* non-crystalline In-Ga oxide of metal composition In:Ga = 1:2, O atom (bonded to 3 Ga at 1.87 to 1.98 Å), defect-free quenched configuration #6: r2SCAN meta-GGA (remark: such values missed their lab check; a learned potential made the glass) quadrupole coupling C_Q of ¹⁷O 5.10 MHz, field-gradient asymmetry η 0.80
* non-crystalline Ga-Zn oxide of metal composition Ga:Zn = 5:1, O atom (neighbours Ga at 1.87 Å (which has 5 O), Ga at 1.95 Å (6 O), Ga at 1.98 Å (5 O), Ga at 2.34 Å (4 O); 3.74 Å from the defect) at an O vacancy (charge 0; the missing O was bonded to 3 Ga; nearest metals Ga at 1.5 Å, Ga at 1.6 Å, Ga at 2.2 Å, Ga at 3.1 Å and Zn at 3.5 Å): HSE06 on r²SCAN geometries (remark: such values missed their lab check; a learned potential made the glass) quadrupole coupling C_Q of ¹⁷O -1.51 MHz, field-gradient asymmetry η 0.63
* non-crystalline In-Ga oxide of metal composition In:Ga = 1:5, O atom (bonded to 3 Ga at 1.82 to 1.98 Å), defect-free quenched configuration #5: HSE06 on r²SCAN geometries (remark: such values missed their lab check; a learned potential made the glass) quadrupole coupling C_Q of ¹⁷O 4.85 MHz
* amorphous 2:3:1 indium-gallium-zinc oxide, O atom (bonded to 1 In and 2 Ga; 3.81 Å from the defect) at an O vacancy holding one H (charge +1; as H on metal; the missing O was bonded to 1 In and 2 Ga; nearest metals Ga at 1.6 Å, In at 2.5 Å, Ga at 2.8 Å, Ga at 2.8 Å and In at 3.2 Å): r2SCAN meta-GGA (remark: such values missed their lab check; a learned potential made the glass; includes a lasting rearrangement of the glass) quadrupole coupling C_Q of ¹⁷O 5.71 MHz, field-gradient asymmetry η 0.53
* non-crystalline In-Zn oxide of metal composition In:Zn = 2:1, O atom (bonded to 3 In and 1 Zn; to 2 In and 1 Zn without the defect; 2.68 Å from the defect) at an O vacancy holding two H (charge 0; as two H on metals; the missing O was bonded to 2 In and 2 Zn; nearest metals Zn at 2.1 Å, In at 2.3 Å, In at 2.5 Å, In at 3.0 Å and Zn at 3.3 Å): r2SCAN meta-GGA (remark: such values missed their lab check; a learned potential made the glass; includes a lasting rearrangement of the glass) quadrupole coupling C_Q of ¹⁷O 3.27 MHz, field-gradient asymmetry η 0.23